Task: estimate the r2SCAN meta-GGA result for Rb₂Sr₂NpO₆ (C2/m).
Answer: electron effective mass 26.00 electron masses